Calculated properties

Ag2RhV2S6 (space group P-1) was studied in r2SCAN, where its n(Ag 4d) per atom summed over filled states equals 9.8, its band center ε_4d − E_VBM of occupied Ag states equals -3.73 eV, its n(Rh 4d) per atom summed over filled states equals 7.8, its band center ε_4d − E_VBM of occupied Rh states equals -2.94 eV, its n(V 3d) per atom summed over filled states equals 3.7 and its band center ε_3d − E_VBM of occupied V states equals -2.14 eV.